First-principles data

compound	symmetry	theory	result
Rb₄U₃O₁₀	#65	r²SCAN+U shifted to the HSE06 gap	direct absorption onset at α = 1 μm⁻¹ 4.47 eV; theoretical absorption onset energy minus bandgap 1.65 eV; direct absorption onset at α = 10 μm⁻¹ 4.67 eV; α at 589 nm (direct transitions only) 0.00 per μm; limiting efficiency of a 0.5-micrometre-thick solar cell based on the direct absorption spectrum 0.2 %
CaLaRu₂Si₂	#99	r2SCAN	Bader volume averaged over Ca sites 15.1 Å^3; Bader volume averaged over La sites 26.0 Å^3; Bader volume averaged over Ru sites 19.7 Å^3; Bader volume averaged over Si sites 22.0 Å^3
YPd₅Si₂	#71	r2SCAN	Bader volume averaged over Y sites 15.7 Å^3; Bader volume averaged over Pd sites 18.1 Å^3; Bader volume averaged over Si sites 12.2 Å^3
Y₃ZrIn₄	#123	r2SCAN	yttrium 4d occupation number per atom 2.1; occupied Y 4d band center relative to the Fermi level -2.06 eV; zirconium 4d occupation number per atom 3.1; occupied Zr 4d band center relative to the Fermi level -1.69 eV; indium 5s occupation number per atom 1.1; occupied In 5s band center relative to the Fermi level -6.03 eV
CuCr₂S₄	#62	r2SCAN	Bader volume averaged over Cu sites 12.3 Å^3; Bader volume averaged over Cr sites 9.7 Å^3; Bader volume averaged over S sites 21.7 Å^3
TiSnBi	#70	r2SCAN	imaginary part of the dielectric constant due to interband transitions at 0.5 eV 72; imaginary part of the dielectric constant due to interband transitions at 0.75 eV 54; imaginary part of the dielectric constant due to interband transitions at 1 eV 41; imaginary part of the dielectric constant due to interband transitions at 1.25 eV 39; imaginary part of the dielectric constant due to interband transitions at 1.5 eV 33; imaginary part of the dielectric constant due to interband transitions at 2 eV 25
SrGe₂S₅	#227	r²SCAN+rVV10 shifted to the HSE06 gap	direct absorption onset at α = 10 μm⁻¹ 3.99 eV; α at 589 nm (direct transitions only) 0.00 per μm; limiting efficiency of a 0.5-micrometre-thick solar cell based on the direct absorption spectrum 1.2 %
PdZn2Al	P4/mmm	r2SCAN	formation energy per atom -0.40 eV/atom
MgVRhIr	#216	r2SCAN	formation energy per atom -0.48 eV/atom
BaCa5	Cm	r2SCAN	atomic volume 46.7 Å^3/atom
Tl₂GeSe₂S	#12	r²SCAN+rVV10	formation energy per atom -0.46 eV/atom
Ba₃AuBi₃	#44	r²SCAN+rVV10	ρ × λ (worst axis) 672 ×10⁻¹⁶ Ω m²
C₆H₂ClLi₂N₉	#1	r²SCAN+rVV10	Bader volume averaged over Li sites 3.5 Å^3; Bader volume averaged over C sites 4.7 Å^3; Bader volume averaged over N sites 14.9 Å^3; Bader volume averaged over H sites 3.0 Å^3; Bader volume averaged over Cl sites 34.3 Å^3
CaIr₄Ge₂	#136	r2SCAN	imaginary part of the dielectric constant due to interband transitions at 0.5 eV 27; imaginary part of the dielectric constant due to interband transitions at 0.75 eV 24; imaginary part of the dielectric constant due to interband transitions at 1 eV 22; imaginary part of the dielectric constant due to interband transitions at 1.25 eV 25; imaginary part of the dielectric constant due to interband transitions at 1.5 eV 24; imaginary part of the dielectric constant due to interband transitions at 2 eV 24
Ba₂BiVO₆	#36	r2SCAN	electron effective mass along [001] 0.73 mₑ; electron m* (∥ a) 1.6 mₑ; electron effective mass along [010] 5.8 mₑ
MgPtAl2	Cmcm	r2SCAN	plasma frequency ωp 6.10 eV; r.m.s. Fermi speed 8.75 ×10⁵ m/s; ρ0 × λ 12.3 ×10⁻¹⁶ Ω m²; minimum plasma energy ħω_p 4.30 eV; highest plasma frequency ωp in any direction 7.03 eV; resistivity–mean free path product along the best axis 9.67 ×10⁻¹⁶ Ω m²
La₂Ni₂Si	#71	r2SCAN	imaginary part of the dielectric constant due to interband transitions at 0.5 eV 58; imaginary part of the dielectric constant due to interband transitions at 0.75 eV 38; imaginary part of the dielectric constant due to interband transitions at 1 eV 32; imaginary part of the dielectric constant due to interband transitions at 1.25 eV 30; imaginary part of the dielectric constant due to interband transitions at 1.5 eV 31; imaginary part of the dielectric constant due to interband transitions at 2 eV 21
Ca2AsPO7	Cm	r2SCAN	bulk modulus 85 GPa
LaScTaIr₂	#119	r2SCAN	nearest-neighbour Sc–Ir distance 2.62 Å; nearest-neighbour Ta–Ir distance 2.62 Å; nearest-neighbour La–Ir distance 3.41 Å
Rb₅GeP₃	#62	r²SCAN+rVV10 shifted to the HSE06 gap	n∞ 2.39; high-frequency dielectric constant 5.72; refractive index at 589 nm 2.87; long-wavelength birefringence 0.464; optical anisotropy Δn (589 nm) 0.917; direct absorption onset at α = 1 μm⁻¹ 1.72 eV
La₂Pd₆Si₃	#189	r2SCAN	volume-normalized absorption cross section of a small nanosphere in water (400–700 nm) 16 μm²/μm³; volume-normalized absorption cross section of a small nanosphere in water (700–1350 nm) 5.1 μm²/μm³
Hf₂Ni₃Cu₂	#12	r2SCAN	imaginary part of the dielectric constant due to interband transitions at 3 eV 13; imaginary part of the dielectric constant due to interband transitions at 5 eV 8.9
Ge₃Te₄	#12	r²SCAN+rVV10	DOS(EF) (with SOC) 0.36 per eV per atom
C18H14ClF3O2	P21	r²SCAN+rVV10	electron density-of-states effective mass 2.8 mₑ; effective conduction band density of states (300 K) 1.2e+20 cm^-3; energy of the next conduction band above the lowest one 0.13 eV; mh 13 mₑ; hole DOS mass mdh 7.1 mₑ; 300 K effective density of valence-band states NV 4.8e+20 cm^-3